Computed values

At the r2SCAN+rVV10//rev-vdW-DF2 level, CCC adsorbed on Al/Co-terminated CoAl(110) (remark: the same calculation in rev-vdW-DF2 missed its lab check; the energy of spin polarization is rev-vdW-DF2's; the program warned about an electronic state; the slab's lower magnetic state isn't used) shows a formation energy ΔEf with respect to gaseous CH4 and H2 of 5.37 eV.